Calculated properties

Formula  Symmetry  System  Theory  Remark  Result
reaction of adsorbed RhCl3 with adsorbed AlH2 to form adsorbed AlH2Cl and RhCl2 on Rh(111)  -  -  r2SCAN+rVV10//rev-vdW-DF2  this method puts whole depositions too far uphill; a bond is so stretched that an adsorbate may be little more than its pieces; the slab's lower magnetic state isn't used  reaction energy relative to isolated adsorbed species, without coadsorbate interactions -1.06 eV
clean GaN(0001)-(2×2) with Ga adatoms  -  reaction PH3(g) → PH2* + H* (dissociative adsorption; PH2 goes to the Ga rest atom and H to the Ga adatom) at an adatom and the nearest rest atom (bare Ga and bare Ga), A = 1.05 nm² per surface cell  r2SCAN+rVV10  -  zero-point vibrational energy (ZPVE) correction to the barrier height, measured from the adsorbed state -0.14 eV; ZPE contribution to the saddle-point energy relative to the separated reactants -0.04 eV; ZPE correction to the adsorption energy of the unreacted adsorbed state 0.10 eV; zero-point vibrational contribution to the energy of reaction, with the separated reactants as the zero of energy and the product as the final state 0.03 eV
electron-induced dipolar dissociation of gaseous WOF2 into F⁻ and WOF⁺  -  -  r2SCAN-D4//ωB97X-D3(BJ)  not checked against measurements  thermochemical onset at 0 K 11.56 eV
the second transition state in the aqueous oxidation of the Si-Sb bond of SiH2(OH)-SbH2 (a cluster model of antimony-doped silicon) by HO2⁻  -  3 further explicit waters, etchant at 1 mol/L, multistep oxidation; at this point: Sb-O forms, Si-Sb breaks and O-O breaks  ωB97M-V/SMD//B3LYP-D4  -  WBI of the Si–Sb bond to the leaving group 0.48; net atomic charge of the silicon centre from intrinsic atomic orbitals 1.14 e; IAO-derived partial atomic charge on the Sb being displaced -0.16 e
aqueous cleavage of the Si-H bond of Si-H on the dimer of a nine-atom cage cut from Si(100) and capped with H (a cluster model of silicon) by water  -  3 additional explicit water molecules, pure water, associative mechanism  LC-ωPBE-D3(BJ)/SMD//B3LYP-D4  this method missed its lab check; in ωB97M-V/SMD it lies below a neighboring minimum, so is no barrier from that side  relative Gibbs free energy of TS1 (Si-O bond forming and 2 H transfers, 25 °C, separated reactants set to zero) 120.1 kJ/mol
electron-induced dipolar dissociation of gaseous Hf(SiH3)Cl3 into Cl⁻ and Hf(SiH3)Cl2⁺  -  -  CCSD(T)//ωB97X-D3(BJ)  not checked against measurements  thermochemical onset at 0 K 9.23 eV
the aqueous reaction HF + Si(NH2)(OSiH3)2(NHSiH3) → SiH3(NH2) + SiF(NH2)(OSiH3)2  -  undissociated molecules at 1 mol/L in pure water, no explicit solvent  LC-ωPBE-D3(BJ)/SMD//B3LYP-D4  checked against only a few measurements; the continuum hydrates HF too weakly  ΔrG(25 °C) -64.8 kJ/mol
the Σ35 (513)[11-2] symmetric tilt grain boundary in rock-salt MgO  -  -  r²SCAN  not checked against measurements  work of separation 2.26 J/m2
P at the Ru(0001)/Ta-terminated WC-type TaN(0001) coincidence interface  -  solute coverage 1 atom per 1.01 nm², 16:13 coincidence cell, 13.9° rotation, TaN strained 2.2% and 2.2%  r²SCAN  this method missed its lab check; an idealized interface, with no sites tried inside the TaN; the host has moments that may be an artifact; the conductor would break within itself first  Δ(2γ_int) per solute atom in the Rice-Wang model, solute on the Ru fracture surface (negative = embrittling) -1.15 eV; ΔW_sep (solute on the Ru fracture surface) -0.18 J/m2
SiH2Cl2 on H-covered Ru(0001) (θ_H = 1 ML, fcc hollows)  -  molecular adsorbate, areal density 0.99 nm⁻²  rev-vdW-DF2  not checked against measurements  Ead (negative values indicate attraction to the surface) -0.32 eV
Al  Fm-3m, No. 225  sheared along [1-10] on (111), cell otherwise free to relax  GGA-PBEsol  -  τ_true at shear strain γ = 1.4% 0.42 GPa; τ_true at shear strain γ = 3.5% 1.05 GPa; τ_true at shear strain γ = 7% 2.09 GPa; τ_true at shear strain γ = 10.5% 2.89 GPa; τ_true at shear strain γ = 14% 3.42 GPa
In and Gd co-doped wurtzite AlN (16.7% and 16.7% of cation sites, respectively)  -  fully relaxed, single Al32In8Gd8N48 SQS, single domain  GGA-PBEsol  not checked against measurements  elastic stiffness coefficient c11 (Voigt notation) 265 GPa; elastic stiffness coefficient c12 (Voigt notation) 125 GPa; elastic stiffness coefficient c13 (Voigt notation) 109 GPa; elastic stiffness coefficient c33 (Voigt notation) 263 GPa; elastic stiffness coefficient c44 (Voigt notation) 73 GPa
AlN(0001), with NH2 on three in four of the top Al atoms and NH3 on the rest  -  reaction N-H* + HfI4 → N-HfI3* + HI, 1.00 nm² cell, gas at 10 Pa  transition-state theory on r2SCAN+rVV10  this method missed its lab check on sticking probabilities; the polar slab has an unscreened field  activation energy for reaction out of the adsorbed state from the Arrhenius equation at 250 °C 0.39 eV; log10 of the attempt frequency for reaction from the adsorbed state in s⁻¹ at 250 °C 12.7; decadic logarithm of the rate coefficient in s⁻¹ for reaction out of the adsorbed state at 250 °C 9.0; log10 of the reactive uptake coefficient at 250 °C 0.0
amorphous oxide with a metal composition of In:Ga:Zn = 3:1:2  -  O atom (bonded to 1 In, 1 Ga and 1 Zn; to 1 In and 3 Zn without the defect; 3.36 Å from the defect) at interstitial H (charge +1; as a hydroxyl; nearest metals Zn at 2.4 Å, In at 2.5 Å, Ga at 2.6 Å, Ga at 2.9 Å and In at 2.9 Å)  HSE06 on r2SCAN geometries  such values missed their lab check; a learned potential made the glass; includes a lasting rearrangement of the glass  ¹⁷O quadrupole coupling C_Q (eQV_zz/h) -4.31 MHz
adsorbed cyclic C(CH2CH3)CH2CH2CHCH on the NiAl(110) surface exposing both Al and Ni  -  -  RPBE//rev-vdW-DF2  the same calculation in rev-vdW-DF2 missed its lab check  formation energy (reference species: CH4(g), H2(g)) 8.07 eV
InGaZnO4  P2/m, No. 10  Si–O complex (Si_Ga–O_i), Ga and Zn ordered in rows, charge -1, C1 symmetry, local vibrational mode: the 4th highest of 4, mainly a stretch of O-Si  r²SCAN  its lab check passed, but had no case like this  harmonic vibrational frequency 752 cm-1; harmonic frequency with the defect's ²⁸Si replaced by ³⁰Si 747 cm-1; harmonic wavenumber after ¹⁶O → ¹⁸O isotopic substitution of one oxygen atom 1.72 Å from the defect's silicon 730 cm-1
TaC(100)-supported Rh_2 cluster (bare support)  -  lowest-energy 2D structure, lying flat  r2SCAN+rVV10  -  shortest Rh-Rh distance in the cluster 2.66 Å; d_min(C_surf) 1.89 Å; Q_Bader of the cluster -0.82 e; Hirshfeld net spin population N↑ − N↓ of the cluster 0.0 μB; cluster/support interaction energy with the isolated cluster kept at its adsorbed geometry (positive for attraction) 8.16 eV
Ga2O3 in the amorphous phase  -  O atom (bonded to 3 Ga; 2.90 Å from the defect) at an O vacancy holding one H (charge -1; as H on metal; the missing O was bonded to 3 Ga; nearest metals Ga at 1.3 Å, Ga at 1.6 Å, Ga at 2.6 Å, Ga at 3.5 Å and Ga at 3.5 Å)  LAK on r2SCAN geometries  such values missed their lab check; a learned potential made the glass; metals trap two of the electrons, and in HSE06 such forms are almost never as stable as charge +1  ¹⁷O quadrupole coupling C_Q (eQV_zz/h) 4.65 MHz
monoclinic HfO2  P21/c  W on Hf's site next to a vacancy of O, in its lowest form at each charge  HSE  the supercell may bias an open shell's anisotropy; not checked against measurements  lowest principal elastic dipole moment at charge 0 (positive sign: defect expands the lattice) -7.2 eV; intermediate eigenvalue of the elastic dipole tensor in charge state 0 (positive for lattice expansion) -5.1 eV; elastic dipole tensor, max. principal value (q = 0, > 0 for expansion) -4.6 eV
aqueous conversion of [TaCl2(OH)4]⁻ (octahedral, singlet) to [TaOCl2(OH)2]⁻ (square pyramidal, singlet)  -  reaction balanced with liquid water  LC-ωPBE-D3(BJ)/SMD//B3LYP-D4 with no outer waters  not checked against measurements  standard Gibbs free energy change at 25 °C 15.8 kJ/mol
layered hexagonal polymorph of AlN (kept unbuckled) with indium on 25% of all metal sites (those of one basal plane filled before the adjacent plane is started)  -  fully relaxed Al36In12N48 supercell  r2SCAN+rVV10  not checked against measurements  a 3.438 Å; unit-cell dimension along the c axis 4.380 Å
isolated neutral Ar–Ni atom pair  -  lowest potential curve found, separated-atom asymptote set to zero  scalar-relativistic LDA  not checked against measurements  energy relative to the separated atoms at R = 0.2 Å 9498.5 eV; energy relative to the separated atoms at R = 0.25 Å 5914.1 eV; energy relative to the separated atoms at R = 0.3 Å 3817.5 eV; energy relative to the separated atoms at R = 0.35 Å 2554.0 eV; energy relative to the separated atoms at R = 0.4 Å 1779.4 eV; energy relative to the separated atoms at R = 0.45 Å 1289.2 eV
gaseous (1,5-cyclooctadiene)(ethylcyclopentadienyl)iridium (Ir(EtCp)(cod))  -  C atom (bonded to H, 2 C and Ir; C-C 1.42 to 1.44 Å, C-Ir 2.28 Å; one of 2 alike), one molecule in free space  RPBE ΔSCF on r2SCAN+rVV10 geometries  its lab check passed, but lacked some of these elements  C 1s core ionization energy (vacuum-level reference, calibrated using one measured peak) 289.87 eV; ΔEB(C 1s) relative to C bound to 4 H in CH4(g) -0.97 eV
wz-AlN with Hf and compensating vacancies on 18.8% and 6.25% of the cation lattice sites, respectively  -  cell and ions relaxed to zero stress, single Al36Hf9N48 SQS cell  r2SCAN+rVV10  -  crystal volume per cation-sublattice site 22.17 Å3; unit-cell c/a ratio 1.536; mean wurtzite internal parameter u 0.3997
β-Si3N4(0001) with 6.0 OH/nm² and 6.0 NH/nm²  -  reaction O-H* + MoO2Cl2 → O-MoO2Cl* + HCl at a full inhibitor layer of (dimethylamino)trimethylsilane (bound by SiMe3(NMe2) + H* → SiC3H9* + C2H7N; 2.0 per nm²), 1.50 nm² surface unit cell, gas-phase pressure of 10 Pa  transition-state theory on HSE06-D3(BJ)//r2SCAN+rVV10  not checked against measurements; from a constrained structure, not a true saddle; the slab has a lower form; with estimated vibrations  lg(r_net / s⁻¹) per site, competing pathways excluded, T = 250 °C -7.3; lg(r_net / s⁻¹) per site, competing pathways excluded, T = 400 °C -5.7; lg(r_net / s⁻¹) per site, competing pathways excluded, T = 550 °C -4.7
bare molybdenum(110)  -  HfCl4 adsorbed on a full inhibitor layer of pyridine (bound by pyridine → C5H4N* + ½ H2; 4.6 per nm²), A = 1.54 nm² per cell  r2SCAN+rVV10  not checked against measurements  molecular adsorption energy, E(surface + molecule) − E(surface) − E(molecule) -0.48 eV
Si(100)-(2×1):Cl with one Cl on each dimer atom  -  etch step (*Ge)SiCl3 + *Ge-Cl → *Ge-*Ge + SiCl4(g) (SiCl4 leaving, with a neighbour's Cl; once the site has reacted with 2 Cl2; Ge in place of three of the site's Si neighbours), surface area of 1.18 nm² per cell  rev-vdW-DF2//r2SCAN+rVV10  r2SCAN+rVV10 missed its lab check on desorption; includes the strain of a crowded layer; other bonds change too  net reaction energy after product desorption -1.05 eV
alpha-Al2O3  R-3c  Te on O's site, charge 0  r²SCAN  -  mean Bader charge on 2 Al atoms at 2.3 Å from the defect centre 2.44 e; mean Bader charge on 2 Al atoms at 2.4 Å from the defect centre 2.46 e; mean Bader charge on 4 O atoms at 2.8 Å from the defect centre -1.67 e; mean Bader charge on 6 O atoms at 2.9 Å from the defect centre -1.68 e; QTAIM charge of a single O atom 3.0 Å away from the defect centre -1.68 e; mean Bader charge on 2 O atoms at 3.9 Å from the defect centre -1.68 e
amorphous oxide with a metal composition of In:Ga:Zn = 10:1:1  -  O atom (bonded to 2 In and 1 Zn; to 3 In and 1 Zn without the defect; 3.00 Å from the defect) at an O vacancy holding one H (charge +1; as H on metal; the missing O was bonded to 3 In; nearest metals In at 2.1 Å, In at 2.3 Å, In at 2.4 Å, In at 2.9 Å and Zn at 3.2 Å)  r²SCAN  not checked against measurements; a learned potential made the glass; without the cell's charged background, about 0.2 eV higher per unit of positive charge; with the core hole its sign may differ  initial-state oxygen 1s core-electron binding energy minus its mean value in the film without defects 0.13 eV; change in the atom's initial-state O 1s binding energy on introducing the defect -0.13 eV
elementary step O2* → 2O* on Ir(111) in the presence of 2.9 CH2CHCH2* per nm²  -  in-plane cell area 1.03 nm²  rev-vdW-DF2  not checked against measurements  reaction energy relative to isolated adsorbed species, without coadsorbate interactions -2.34 eV
isolated neutral Ne–Zn atom pair  -  lowest state identified, atoms colliding head-on, vs. initial relative kinetic energy  scalar-relativistic Hartree-Fock  not checked against measurements  minimum internuclear distance at a collision energy of 1000 eV 0.4179 Å; minimum internuclear distance at a collision energy of 3000 eV 0.2741 Å
elementary step WCl6* + Al* → WCl5* + AlCl* on W(110)  -  -  rev-vdW-DF2  the saddle is mainly another motion than the bond's breaking; further bonds break past the saddle  tungsten-chlorine distance in the activated complex (bond being broken) 2.28 Å; length of the forming Cl-Al bond in the transition state 6.18 Å; modulus of the imaginary harmonic frequency of the transition structure on a rigid slab 37 cm-1; Q_ads^TS (Bader, net) -0.52 e; ZPVE correction to the forward barrier height -0.01 eV